DFT results

At the DD-RSH-CAM level, F on O's site in monoclinic ZrO2 in P21/c (on the 4e site with 3 Zr + 1 O neighbours at a mean 2.21 Å) (remark: a further charge may be stable; this method missed its lab check) shows a highest stable charge state of 1 e and a lowest stable charge state of 0.00 e.
According to DD-RSH-CAM, Cl on F's site in rutile MgF2 in P42/mnm (remark: a further charge may be stable; the carriers may be the host's own; a charge may not be stable) has a highest stable charge state of 2 e.
At the DD-RSH-CAM level, magnesium replacing silicon in β-Si₃N₄ in P6₃/m (remark: a further charge may be stable) shows a highest stable charge state of 0.00 e and a lowest stable charge state of -2 e.
According to r2SCAN+rVV10 with HSE06 band edges, ruthenium replacing cadmium in greenockite (CdS) has a highest stable charge state of 2 e.